Q: What does r²SCAN give for Sr3NdMn2O8 (Amm2)?
A: The compression modulus is 146 GPa.

Q: What does r²SCAN give for Rb3GdBr6 (C2)?
A: The compression modulus is 7 GPa.

Task: estimate the r²SCAN+rVV10 result for Dy2InTe (R-3m).
Answer: compression modulus 62 GPa

Task: estimate the r²SCAN result for Ti3Al7 (C2/m).
Answer: compression modulus 117 GPa

Task: estimate the r²SCAN result for Sr3Ni4Cu2P6 (Immm).
Answer: compression modulus 85 GPa

Q: What does r²SCAN+rVV10 give for Nb5S4 (I4/m)?
A: The compression modulus is 148 GPa.

Q: What does r²SCAN give for Mg15Hf48MnN16 (Fmm2)?
A: The compression modulus is 123 GPa.

Task: estimate the r²SCAN result for AuAsSe (Pnma).
Answer: compression modulus 56 GPa

Task: estimate the PBEsol result for Hf2AlN MAX phase (P6_3/mmc).
Answer: compression modulus 165 GPa

Task: estimate the r²SCAN result for Y8CN3 (R-3m).
Answer: compression modulus 75 GPa

Q: What does r²SCAN give for Zr2Mo3Co (P63/mmc)?
A: The compression modulus is 183 GPa.

Task: estimate the r²SCAN+rVV10 result for ordered BeTe0.5Se0.5 (P-4m2).
Answer: compression modulus 69 GPa

Q: What does r²SCAN give for Ba7SrRu16O48 (P-31m)?
A: The compression modulus is 100 GPa.

Q: What does r²SCAN give for NdIr2Ge2 (P4/nmm)?
A: The compression modulus is 169 GPa.

Q: What does r²SCAN give for YB5O9 (P2_1/c)?
A: The compression modulus is 94 GPa.

Q: What does r²SCAN+D4 give for CuPt2Te6 (P-31m)?
A: The compression modulus is 59 GPa.